First-principles data

crystal  symmetry  method  result
gallium tantalum fluoride GaTa2F11  Ibam, orthorhombic  r2SCAN  shortest Ta–F distance 1.89 Å; shortest Ga–F distance 2.58 Å
Ca3Au  P21/m  r2SCAN  electronic density of states at the Fermi level N(EF) 0.85 per eV per atom
cerium iridium silicide CeIrSi3  I4mm, tetragonal  r2SCAN  ε′(633 nm) 3.6; imaginary part of the dielectric function at 633 nm 27
C6H18CoHgN4S5Sb2  P-1  r2SCAN+rVV10  shortest N–H distance 1.02 Å; shortest H–C distance 1.09 Å; shortest N–C distance 1.47 Å; shortest N–Co distance 2.05 Å; shortest Co–S distance 2.33 Å; shortest Sb–S distance 2.41 Å
gold tin selenide AuSn3Se4  I4/mmm, tetragonal  r2SCAN+rVV10  ⟨ε2^inter⟩ (800–2500 nm) 20
HfIr2Pd  P4/mmm  r2SCAN  ⟨ε2^inter⟩ (800–2500 nm) 33
hafnium aluminum germanide Hf2AlGe3  Amm2, orthorhombic  r2SCAN  interband contribution to ε2 at 3 eV 22; interband contribution to ε2 at 5 eV 14
Al2N2O3SiSr  P2_12_12_1, orthorhombic  r2SCAN  N 2p electron count per atom (filled states) 4.6; normalized first moment of the occupied N 2p projected density of states about the VBM -2.28 eV
V4CrMn5  P4/mmm  r2SCAN  cell volume per atom 13.5 Å3/atom
Ca-Pd-Au compound Ca2PdAu  Fm-3m, cubic  r2SCAN  shortest Ca–Au distance 3.08 Å; shortest Ca–Pd distance 3.08 Å
LiCaPaF8  I-4  r2SCAN  cell volume per atom 13.7 Å3/atom
Cu-Al compound Cu3Al  Immm, orthorhombic  r2SCAN  L* value 78; a* 29; color parameter b* 3; metric chroma C*ab 29